r²SCAN on HSE06 geometries gives C on O's site next to Ti on Hf's site in monoclinic HfO2 [P21/c] (charge -1, spin 1/2, on the O site with 4 Hf at a mean 2.20 Å, about C1 symmetry, nucleus: Hf with 6 O at 2.03 to 2.26 Å and 1 C at 2.34 Å, 2.34 Å from the atom with the most spin) (remark: hardly checked against measurements for such a metal; this charge is never the stable one; the isotropic part lacks core polarization) an isotropic ¹⁷⁷Hf hyperfine coupling a of 98.7 MHz and an axial ¹⁷⁷Hf hyperfine coupling b (A∥ = a + 2b) of 13.4 MHz. DD-PBE0 on HSE06 geometries gives a F–Ti defect pair (FO–TiHf) in ordered Hf0.5Zr0.5O2 [Pc] (polar orthorhombic phase, Hf and Zr in alternate (001) planes, charge +2, spin 1/2, on the O site with 1 Hf and 2 Zr at a mean 2.11 Å, about C1 symmetry, nucleus: Hf with 7 O at 2.11 to 2.22 Å, 2.16 Å from the atom with the most spin) (remark: hardly checked against measurements for such a metal; the isotropic part lacks core polarization) an isotropic ¹⁷⁷Hf hyperfine coupling a of -14.4 MHz and an axial ¹⁷⁷Hf hyperfine coupling b (A∥ = a + 2b) of -0.48 MHz. r²SCAN on HSE06 geometries gives a B–vacancy defect pair (BSi–VO) in zircon-type HfSiO4 (charge 0, spin 1/2, about Cs symmetry, nucleus: Hf with 7 O at 2.10 to 2.29 Å, 3.61 Å from the atom with the most spin) (remark: hardly checked against measurements for such a metal; the orbital term is left out, and may be large; the isotropic part lacks core polarization) an isotropic ¹⁷⁷Hf hyperfine coupling a of 68.0 MHz and an axial ¹⁷⁷Hf hyperfine coupling b (A∥ = a + 2b) of 8.20 MHz.